| Crystal | Space group | Functional | Result |
|---|---|---|---|
| CuMg2Pt | Fm-3m | r2SCAN+rVV10 | theoretical density 8.42 g/cc; energy relative to competing phases 26 meV per atom; cohesive energy (E_coh) 3.97 eV per atom; density of states at the Fermi energy 0.30 per eV per atom |
| BeFeSiO4 | R-3 | r2SCAN+U | total magnetic moment per atom 0.00 Bohr magnetons per atom |
| PtTe5 | P21/m | r2SCAN+rVV10 | average volume per atom 30.5 Å³ per atom |
| N22Nb3Si8Ti2W5 | P3m1 | r2SCAN | average volume per atom 10.4 Å³ per atom |